crystal	space group	case	functional	remark	result
germanium (Ge)	Fd-3m	full 60° dislocation, Burgers vector 1/2⟨110⟩, line along ⟨110⟩, glide plane (111), core structure: glide set, with a 5/7 ring and its core atoms paired along the line, dipole array with cores 20 Å apart	r²SCAN	the same calculation in HSE06 missed its lab check; the cell has little or no gap, so it may not be converged	E_HOMO − E_VBM(bulk), with bulk E_g = 0.34 eV 0.04 eV; lowest unoccupied level relative to the bulk VBM (bulk band gap 0.34 eV) 0.11 eV
gallium antimonide (GaSb)	F-43m	Lomer dislocation, Burgers vector 1/2⟨110⟩, line along ⟨110⟩, glide plane (001), core structure: 5/7 ring, dipole array with cores 22 Å apart	r²SCAN	the same calculation in HSE06 missed its lab check; the cell has little or no gap, so it may not be converged; the crystal between the cell's cores is strongly sheared; bands overlap or are partly filled	E_HOMO − E_VBM(bulk) over both dislocation cores, with bulk E_g = 0.42 eV 0.19 eV; lowest empty electronic level of the two cores, referenced to the bulk E_v (E_g,bulk = 0.42 eV) 0.19 eV
AlP	F-43m	Frank partial of vacancy type, Burgers vector 1/3⟨111⟩, line along ⟨110⟩, fault plane (111), lowest core structure found, dipole array with cores 19 Å apart	dielectric-dependent r2SCAN hybrid on r2SCAN geometries	the same calculation in HSE06 missed its lab check	E_HOMO − E_VBM(bulk) over both dislocation cores, with bulk E_g = 2.58 eV 1.23 eV; lowest empty electronic level of the two cores, referenced to the bulk E_v (E_g,bulk = 2.58 eV) 2.07 eV
InN	P63mc	threading screw (c-type) dislocation, Burgers vector [0001], line along [0001], core structure: double 6 ring, with its middle columns unbonded, dipole array with cores 21 Å apart	LAK on r2SCAN geometries	the same calculation in HSE06 missed its lab check; the cell has little or no gap, so it may not be converged	E_HOMO − E_VBM(bulk), with bulk E_g = 0.23 eV 0.74 eV; lowest unoccupied level relative to the bulk VBM (bulk band gap 0.23 eV) 0.86 eV
boron phosphide (BP)	F-43m	full screw dislocation, Burgers vector 1/2⟨110⟩, line along ⟨110⟩, core structure: glide set, reconstructed with a double period, dipole array with cores 16 Å apart	HSE06 on r2SCAN geometries	this method missed its lab check	E_HOMO − E_VBM(bulk), with bulk E_g = 1.96 eV 0.16 eV; lowest unoccupied level relative to the bulk VBM (bulk band gap 1.96 eV) 1.66 eV
GaAs	F-43m	90° Shockley partial, Burgers vector 1/6⟨112⟩, line along ⟨110⟩, glide plane (111), core structure: glide set, with the single-period reconstruction, dipole array with cores 20 Å apart	dielectric-dependent r2SCAN hybrid on r2SCAN geometries	the same calculation in HSE06 missed its lab check; the cell has little or no gap, so it may not be converged; an electronic state is unsure; bands overlap or are partly filled	E_HOMO − E_VBM(bulk) over both dislocation cores, with bulk E_g = 1.37 eV 0.34 eV; lowest empty electronic level of the two cores, referenced to the bulk E_v (E_g,bulk = 1.37 eV) 0.34 eV
indium(III) arsenide (InAs)	F-43m	Frank partial at the edge of a vacancy-type faulted loop, partial with b = 1/3⟨111⟩ bounding a (111) stacking fault, ξ ∥ ⟨110⟩, lowest-energy core of those found, dipole supercell with cores 16 Å apart	LAK on r2SCAN geometries	the same calculation in HSE06 missed its lab check; the cell has little or no gap, so it may not be converged; bands overlap or are partly filled	E_HOMO − E_VBM(bulk) over both dislocation cores, with bulk E_g = 0.26 eV 0.47 eV; lowest empty electronic level of the two cores, referenced to the bulk E_v (E_g,bulk = 0.26 eV) 0.47 eV
cadmium telluride (CdTe)	F-43m	full 60° dislocation, b = 1/2⟨110⟩, line direction ⟨110⟩, slip plane (111), lowest-energy core found, periodic dislocation dipole, core separation 22 Å	HSE06 on r2SCAN geometries	this method missed its lab check	E_HOMO − E_VBM(bulk) over both dislocation cores, with bulk E_g = 1.52 eV 0.61 eV; lowest empty electronic level of the two cores, referenced to the bulk E_v (E_g,bulk = 1.52 eV) 1.43 eV
indium(III) phosphide (InP)	F-43m	full screw dislocation, Burgers vector 1/2⟨110⟩, line along ⟨110⟩, core structure: shuffle set, in the middle of a six-membered ring, dipole array with cores 20 Å apart	HSE06 on r2SCAN geometries	this method missed its lab check	E_HOMO − E_VBM(bulk), with bulk E_g = 1.36 eV 0.16 eV; lowest unoccupied level relative to the bulk VBM (bulk band gap 1.36 eV) 1.15 eV